Calculated properties

| formula | symmetry | system | method | remark | result |
|---|---|---|---|---|---|
| monoclinic O2Zr | P21/c | Nb(Zr)–Y(Zr), charge +1, spin 1/2, about C1 symmetry, nucleus: O with 1 Nb at 1.89 Å, 1 Zr at 2.23 Å and 1 Y at 2.24 Å, 2.86 Å from the atom with the most spin | DD-PBE0 on HSE06 geometries | - | ¹⁷O isotropic hyperfine coupling constant -4.59 MHz; uniaxial hyperfine constant b of the oxygen-17 nucleus (A∥ = a + 2b) -4.59 MHz; nuclear quadrupole coupling constant of ¹⁷O -0.72 MHz; spin-up minus spin-down electron count in the atom's Voronoi cell 0.025 electrons |
| α-Al2O3 | - | Au(Al) center, charge 0, spin 1, about C3 symmetry, nucleus: O with 4 Al at 1.83 to 2.00 Å, 4.21 Å from the atom with the most spin, mean of 3 alike | r2SCAN on HSE06 geometries | in a test radical the isotropic part was over 25% off the all-electron value | ¹⁷O isotropic hyperfine coupling constant -3.22 MHz; uniaxial hyperfine constant b of the oxygen-17 nucleus (A∥ = a + 2b) -1.00 MHz |